r²SCAN+U predicts that orthorhombic Ni1 O6 Ta2 [No. 60] has a d(log moment)/d(log volume) of -0.03 and a K of 172 GPa. r²SCAN+U gives SrMoO3 [C2/m] a d(log moment)/d(log volume) of 0.61 and a K of 174 GPa. DFT-r2SCAN predicts that Mn6GaSnC2 [P4/mmm] has a d(log moment)/d(log volume) of 0.79 and a K of 104 GPa. DFT-r2SCAN predicts that rhombohedral Co3 Fe1 Si4 [No. 146] has a d(log moment)/d(log volume) of 3.43 and a K of 222 GPa. DFT-r2SCAN predicts that tetragonal Fe1 N1 Ni1 [No. 123] has a d(log moment)/d(log volume) of 0.98 and a K of 198 GPa. DFT-r2SCAN predicts that Y6AsO12 [R-3] has a d(log moment)/d(log volume) of 0.18 and a K of 161 GPa. DFT-r2SCAN predicts that rhombohedral Cr8 Fe1 S16 Zn3 [No. 160] has a d(log moment)/d(log volume) of 0.40 and a K of 94.4 GPa. DFT-r2SCAN gives trigonal Eu5 Nb4 O15 [No. 164] a d(log moment)/d(log volume) of 0.05 and a K of 136 GPa. DFT-r2SCAN gives rhombohedral Co4 Ga3 Mg1 [No. 166] a d(log moment)/d(log volume) of 3.92 and a K of 133 GPa. DFT-r2SCAN predicts that V6RuIr5 [Cmmm] has a d(log moment)/d(log volume) of 5.59 and a K of 267 GPa. DFT-r2SCAN gives tetragonal Fe3 Hf1 Zr2 [No. 123] a d(log moment)/d(log volume) of 3.96 and a K of 131 GPa. DFT-r2SCAN gives triclinic O18 Pt7 Sr2 [No. 2] a d(log moment)/d(log volume) of 0.05 and a K of 137 GPa. DFT-r2SCAN predicts that tetragonal Co5 Ti4 V1 [No. 123] has a d(log moment)/d(log volume) of 1.69 and a K of 169 GPa. DFT-r2SCAN predicts that tetragonal Al5 Mn3 [No. 139] has a d(log moment)/d(log volume) of 1.18 and a K of 100 GPa. DFT-r2SCAN predicts that orthorhombic Co1 Mn6 Ru1 [No. 65] has a d(log moment)/d(log volume) of 0.69 and a K of 118 GPa. DFT-r2SCAN gives CrCoP2 [Pmn21] a d(log moment)/d(log volume) of 1.63 and a K of 150 GPa. DFT-r2SCAN predicts that tetragonal Fe2 Ir1 Pd1 [No. 123] has a d(log moment)/d(log volume) of 0.49 and a K of 206 GPa. DFT-r2SCAN predicts that tetragonal Fe1 Ir1 Zr4 [No. 97] has a d(log moment)/d(log volume) of 3.10 and a K of 126 GPa. DFT-r2SCAN gives HfMo3Mn8 [P3m1] a d(log moment)/d(log volume) of 1.57 and a K of 119 GPa. DFT-r2SCAN predicts that triclinic Ag2 Cu1 F8 La1 [No. 2] has a d(log moment)/d(log volume) of -0.10 and a K of 68.1 GPa. DFT-r2SCAN gives orthorhombic Fe3 Pd1 Pt2 [No. 74] a d(log moment)/d(log volume) of 0.38 and a K of 204 GPa. DFT-r2SCAN predicts that rhombohedral Cr3 Fe1 Ta2 [No. 166] has a d(log moment)/d(log volume) of 1.86 and a K of 233 GPa. r²SCAN+U gives Sr2NiNbO6 [I4/m] a d(log moment)/d(log volume) of 1.99 and a K of 158 GPa. DFT-r2SCAN predicts that tetragonal Eu1 Ge2 Ir2 [No. 139] has a d(log moment)/d(log volume) of 0.06 and a K of 122 GPa. DFT-r2SCAN gives hexagonal Cu1 Gd1 Si1 [No. 194] a d(log moment)/d(log volume) of 0.30 and a K of 86.7 GPa. DFT-r2SCAN predicts that LaY2Pd [Pnma] has a d(log moment)/d(log volume) of 1.36 and a K of 47.1 GPa. DFT-r2SCAN predicts that orthorhombic Al3 Pd2 Ti3 [No. 71] has a d(log moment)/d(log volume) of 3.23 and a K of 131 GPa. r²SCAN+U gives SrV7O12 [C2/m] a d(log moment)/d(log volume) of 0.24 and a K of 208 GPa. DFT-r2SCAN gives orthorhombic Nb1 Pt1 V2 [No. 40] a d(log moment)/d(log volume) of 3.41 and a K of 207 GPa. DFT-r2SCAN gives tetragonal As2 Cr1 O2 Y2 Zn1 [No. 115] a d(log moment)/d(log volume) of 0.14 and a K of 82.4 GPa. DFT-r2SCAN predicts that tetragonal Cu1 Fe1 Rh4 [No. 123] has a d(log moment)/d(log volume) of 0.78 and a K of 229 GPa. DFT-r2SCAN gives tetragonal Al1 Rh5 Ti4 [No. 123] a d(log moment)/d(log volume) of 7.14 and a K of 205 GPa.